DFT results

| Formula | Case | Functional | Remark | Result |
|---|---|---|---|---|
| amorphous indium-gallium oxide (2:1 In:Ga) | O atom (bonded to 4 In at 2.12 to 2.27 Å), quenched structure 8, no defects | r²SCAN with semicore states | such values missed their lab check; a learned potential made the glass | ¹⁷O C_Q 3.73 MHz |
| non-crystalline InGaZnO4 | O atom (bonded to 2 In, 1 Ga and 1 Zn; 2.57 Å from the defect) at an O vacancy with one H 2.7 Å away (charge -1; as H on metal; the missing O was bonded to 1 In and 2 Zn; the metals nearest to the vacant site are Zn at 1.2 Å, Zn at 1.8 Å, In at 2.3 Å, Ga at 2.9 Å and Ga at 2.9 Å) | LAK on r²SCAN geometries | such values missed their lab check; a learned potential made the glass; metals trap two of the electrons, and in HSE06 such forms are almost never as stable as charge +1 | ¹⁷O C_Q -2.42 MHz |
| amorphous indium-zinc oxide (1:3 In:Zn) | O atom (bonded to 2 In and 2 Zn; 2.59 Å from the defect) at an O vacancy holding one H (charge +1; as H on metal; the missing O was bonded to 3 In and 1 Zn; nearest metals In at 2.0 Å, In at 2.3 Å, Zn at 2.6 Å, In at 2.7 Å and In at 3.6 Å) | DFT-r2SCAN | such values missed their lab check; a learned potential made the glass | ¹⁷O C_Q -3.36 MHz; η (EFG) 0.18 |
| In-Ga-Zn oxide (amorphous, 5:1:6 metal atomic ratio) | O atom (bonded to 4 In; 2.96 Å from the defect) at an O vacancy holding one H (charge +1; as H on metal; the missing O was bonded to 3 In; nearest metals In at 2.1 Å, In at 2.3 Å, In at 2.5 Å, Zn at 3.4 Å and In at 3.5 Å) | HSE06 on r²SCAN geometries | such values missed their lab check; a learned potential made the glass | ¹⁷O C_Q 3.46 MHz |
| amorphous indium-gallium oxide (1:1 In:Ga) | O atom (bonded to 3 In and 1 Ga; to 4 In without the defect; 3.54 Å from the defect) at interstitial H (charge -1; as a hydroxyl; nearest metals Ga at 2.4 Å, Ga at 2.6 Å, Ga at 2.6 Å, In at 2.7 Å and In at 3.4 Å) | HSE06 on r²SCAN geometries | such values missed their lab check; a learned potential made the glass; metals trap two of the electrons, and in HSE06 such forms are almost never as stable as charge +1 | ¹⁷O C_Q 3.34 MHz |
| amorphous gallium-zinc oxide (5:1 Ga:Zn) | O atom (bonded to 3 Ga and 1 Zn; 3.88 Å from the defect) at an O vacancy (charge +2; the missing O was bonded to 2 Ga and 2 Zn; nearest metals Ga at 2.2 Å, Ga at 2.4 Å, Zn at 2.5 Å, Zn at 2.8 Å and Ga at 3.4 Å) | HSE06 on r²SCAN geometries | such values missed their lab check; a learned potential made the glass | ¹⁷O C_Q 4.37 MHz |
| In-Ga-Zn oxide (amorphous, 3:2:1 metal atomic ratio) | O atom (bonded to 2 In and 1 Ga at 1.86 to 2.13 Å), quenched structure 7, no defects | LAK on r²SCAN geometries | such values missed their lab check; a learned potential made the glass | ¹⁷O C_Q 5.20 MHz |
| amorphous Ga-Zn oxide (Ga:Zn = 1:1) | O atom (bonded to 3 Ga; 3.46 Å from the defect) at an O vacancy holding two H (charge +2; as one H on metal and a hydroxyl; the missing O was bonded to 2 Ga and 1 Zn; nearest metals Ga at 1.5 Å, Zn at 2.4 Å, Ga at 2.5 Å, Zn at 3.1 Å and Zn at 3.3 Å) | DFT-r2SCAN | such values missed their lab check; a learned potential made the glass | ¹⁷O C_Q 6.06 MHz; η (EFG) 0.66 |
| amorphous In-Zn oxide (In:Zn = 1:5) | O atom (bonded to 4 Zn; 2.82 Å from the defect) at interstitial H (charge -1; as H on metal; nearest metals Zn at 1.7 Å, Zn at 1.7 Å, Zn at 2.6 Å, In at 2.6 Å and In at 3.3 Å) | DFT-r2SCAN | such values missed their lab check; a learned potential made the glass; usually not the lowest form at this charge | ¹⁷O C_Q -1.66 MHz; η (EFG) 0.45 |
| In-Ga-Zn oxide (amorphous, 1:1:2 metal atomic ratio) | O atom (bonded to 1 In, 1 Ga and 2 Zn; 2.65 Å from the defect) at interstitial H (charge -1; as a hydroxyl; nearest metals Ga at 2.3 Å, Ga at 2.4 Å, In at 2.8 Å, In at 2.8 Å and Zn at 2.9 Å) | DFT-r2SCAN | such values missed their lab check; a learned potential made the glass; it may ionize in a larger cell; metals trap two of the electrons, and in HSE06 such forms are almost never as stable as charge +1; includes a lasting rearrangement of the glass | ¹⁷O C_Q -2.33 MHz; η (EFG) 0.82 |
| amorphous indium-gallium oxide (1:5 In:Ga) | O atom (bonded to 3 Ga; 2.97 Å from the defect) at interstitial H (charge +1; as a hydroxyl; nearest metals Ga at 2.3 Å, Ga at 2.5 Å, Ga at 2.6 Å, Ga at 2.7 Å and Ga at 2.9 Å) | LAK on r²SCAN geometries | such values missed their lab check; a learned potential made the glass | ¹⁷O C_Q 5.59 MHz |
| amorphous In-Zn oxide (In:Zn = 1:1) | O atom (bonded to 4 In; 2.54 Å from the defect) at an O vacancy with one H 2.0 Å away (charge -1; as H on metal; the missing O was bonded to 3 In and 1 Zn; the metals nearest to the vacant site are Zn at 1.5 Å, In at 2.0 Å, In at 2.3 Å, In at 2.8 Å and In at 3.0 Å) | DFT-r2SCAN | such values missed their lab check; a learned potential made the glass; it may ionize in a larger cell; metals trap two of the electrons, and in HSE06 such forms are almost never as stable as charge +1; the sign means little, as η is near 1 | ¹⁷O C_Q -2.18 MHz; η (EFG) 0.93 |
| In-Ga-Zn oxide (amorphous, 2:3:1 metal atomic ratio) | O atom (bonded to 1 In and 2 Ga at 1.88 to 2.21 Å), quenched structure 6, no defects | LAK on r²SCAN geometries | such values missed their lab check; a learned potential made the glass | ¹⁷O C_Q 4.23 MHz |
| amorphous gallium-zinc oxide (1:5 Ga:Zn) | O atom (bonded to 4 Zn; 3.44 Å from the defect) at an O vacancy holding two H (charge +2; as one H on metal and a hydroxyl; the missing O was bonded to 4 Zn; nearest metals Zn at 1.9 Å, Zn at 2.0 Å, Zn at 2.4 Å, Zn at 2.7 Å and Zn at 3.5 Å) | LAK on r²SCAN geometries | such values missed their lab check; a learned potential made the glass | ¹⁷O C_Q -2.43 MHz |
| amorphous indium-zinc oxide (2:1 In:Zn) | O atom (bonded to 4 Zn at 1.94 to 2.01 Å), quenched structure 3, no defects | r²SCAN with semicore states | such values missed their lab check; a learned potential made the glass | ¹⁷O C_Q -2.06 MHz |
| amorphous In-Zn oxide (In:Zn = 5:1) | O atom (bonded to 4 In at 2.19 to 2.25 Å), defect-free, quenched sample 7 | r²SCAN with semicore states | such values missed their lab check; a learned potential made the glass | ¹⁷O C_Q 1.80 MHz |
| In-Ga-Zn oxide (amorphous, 1:3:6 metal atomic ratio) | O atom (bonded to 2 Ga and 2 Zn; 2.55 Å from the defect) at an O vacancy holding two H (charge 0; as two H on metals; the missing O was bonded to 2 Ga and 1 Zn; nearest metals Ga at 1.8 Å, Ga at 1.9 Å, Zn at 2.5 Å, Ga at 2.6 Å and Zn at 3.2 Å) | DFT-r2SCAN | such values missed their lab check; a learned potential made the glass | ¹⁷O C_Q 2.24 MHz; η (EFG) 0.75 |
| amorphous Ga2O3 | O atom (bonded to 3 Ga; 2.49 Å from the defect) at an O vacancy holding one H (charge +1; as H on metal; the missing O was bonded to 3 Ga; nearest metals Ga at 1.8 Å, Ga at 2.1 Å, Ga at 2.4 Å, Ga at 3.2 Å and Ga at 3.5 Å) | HSE06 on r²SCAN geometries | such values missed their lab check; a learned potential made the glass | ¹⁷O C_Q 6.68 MHz |
| amorphous gallium-zinc oxide (2:1 Ga:Zn) | O atom (bonded to 3 Ga; 2.90 Å from the defect) at interstitial H (charge -1; as H on metal; nearest metals Ga at 1.5 Å, Ga at 2.5 Å, Ga at 2.8 Å, Ga at 3.0 Å and Ga at 3.1 Å) | DFT-r2SCAN | such values missed their lab check; a learned potential made the glass; usually not the lowest form at this charge | ¹⁷O C_Q 5.41 MHz; η (EFG) 0.10 |
| In-Ga-Zn oxide (amorphous, 1:4:1 metal atomic ratio) | O atom (bonded to 2 Ga and 1 Zn; 4.00 Å from the defect) at an O vacancy (charge 0; the missing O was bonded to 2 Ga and 1 Zn; nearest metals Ga at 1.5 Å, Ga at 1.6 Å, Zn at 2.2 Å, Zn at 3.6 Å and Zn at 3.6 Å) | DFT-r2SCAN | such values missed their lab check; a learned potential made the glass | ¹⁷O C_Q 5.72 MHz; η (EFG) 0.39 |
| non-crystalline In2O3 | O atom (bonded to 3 In at 2.11 to 2.19 Å) (the lower in coupling of 2 such), quenched structure 7, no defects | LAK on r²SCAN geometries | such values missed their lab check; a learned potential made the glass; the sign means little, as η is near 1 | ¹⁷O C_Q 1.85 MHz |
| amorphous indium-zinc oxide (1:2 In:Zn) | O atom (bonded to 2 In and 2 Zn; 2.97 Å from the defect) at interstitial H (charge +1; as a hydroxyl; nearest metals Zn at 2.4 Å, Zn at 2.5 Å, Zn at 2.5 Å, In at 2.6 Å and Zn at 2.6 Å) | LAK on r²SCAN geometries | such values missed their lab check; a learned potential made the glass | ¹⁷O C_Q 2.13 MHz |
| In-Ga-Zn oxide (amorphous, 3:1:2 metal atomic ratio) | O atom (bonded to 1 In, 1 Ga and 1 Zn; 3.25 Å from the defect) at an O vacancy (charge 0; the missing O was bonded to 3 In and 1 Ga; nearest metals In at 1.9 Å, In at 2.1 Å, In at 2.3 Å, Ga at 2.9 Å and Zn at 3.3 Å) | DFT-r2SCAN | such values missed their lab check; a learned potential made the glass | ¹⁷O C_Q 4.90 MHz; η (EFG) 0.24 |
| In-Ga-Zn oxide (amorphous, 2:1:3 metal atomic ratio) | O atom (bonded to 2 In and 1 Zn at 1.89 to 2.10 Å), quenched structure 7, no defects | LAK on r²SCAN geometries | such values missed their lab check; a learned potential made the glass | ¹⁷O C_Q 4.04 MHz |